- hydroxylated monoclinic HfO2(-111), with 2.3 terminal OH and 2.3 bridging OH per nm², surface O atom (bonded to Hf, and to Hf of the adsorbate; accepting an H bond from O; level with the adsorbate-free surface's top heavy atom) beside the adsorbed product of the step O-H* + Hf(NEt2)4 → O-Hf(NEt2)3* + HNEt2, coverage 0.76 per nm²: r2SCAN+rVV10 (remark: the product may have lower forms) bond length O-Hf 2.04 Å, bond length O-Hf (to the adsorbate) 1.93 Å, hydrogen-bond length from H to its acceptor (accepted from O) 1.81 Å